InAl$_{5}$B$_{2}$N$_{8}$ [P3m1] was studied in PET-OMat-S (machine-learned potential), where its heat of formation equals -0.90 eV atom⁻¹. Within HSE06, RuPt [Pmma] is found to have a cell volume per atom of 14.2 Å3/atom.